Calculated properties

When Cs2TeCl4I2 [#87] is calculated with DFT (PBEsol) (remark: without LO-TO splitting), the highest-frequency Γ mode without LO–TO splitting is 258 cm⁻¹. We ran PET-MAD-S 1.6 (machine-learned potential) on AgIrHf4 [#123] and found that its volume per atom is 19.6 Å3/atom. When SnCdPb3S5 [#160] (+1% [0001] uniaxial strain, lateral dimensions fixed) is calculated with HSE06 hybrid DFT (remark: without LO-TO splitting), the highest-frequency Γ mode without LO–TO splitting is 245 cm⁻¹. We ran HSE06 hybrid DFT on K3Rb3TeS2Se3 [#146] (+1.5% [1-100] uniaxial strain, lateral dimensions fixed) and found that its mean nearest-neighbor separation is 2.880 Å, its shortest Rb nearest-neighbour distance is 3.529 Å and its d_max from Rb to its first coordination shell is 4.506 Å. We ran r2SCAN meta-GGA on Mg4ZnCdS6 [C2/m] (at 15 GPa) and found that its ε(0) is 13.2. We ran SevenNet-l3i5 (machine-learned potential) on ordered Fe2Sb0.5As0.5 [#74] (remark: doubtful: it relaxed to a cell whose proportions differ from the given one's by over 8%) and found that its volume per atom is 14.6 Å3/atom. We ran DFT-LDA on Al5NP3As [#44] and found that its volume per atom is 17.9 Å3/atom. We ran DFT (PBEsol) on Zn2AgHf [#71] and found that its DOS near E_F (about ±0.4 eV) is 0.405 states/eV per atom. We ran HSE06 hybrid DFT on ZrCs2Se3 [#63] and found that its formation enthalpy is -1.56 eV per atom. When fluorine [#69] (external pressure of 3 GPa) is calculated with HSE06+D3 (remark: doubtful: two programs disagree under rVV10), the a is 2.976 Å, the unit-cell parameter b is 4.869 Å, the lattice constant c is 6.925 Å, the density ρ is 2.515 g/cm³, the mean nearest-neighbor separation is 1.387 Å and the shortest F nearest-neighbour distance is 1.387 Å. In the lab, F2 (solid) at ambient pressure shows a density of 1.9 g/cm³. We ran PET-OMat-S (machine-learned potential) on Ga5P4As [R3m] and found that its incompressibility is 72 GPa. We ran evGW0@r2SCAN on Ca2SrSe3 [#71] and found that its calculated energy band gap is 3.84 eV.